Formula  Space group  System  Theory  Remark  Substitutional energy [eV]
rhombohedral Li2NbBiO6  R3  Sn_Bi, 1 in 4  GGA-PBE  doubtful: it includes the strain energy of another functional's geometry  -0.6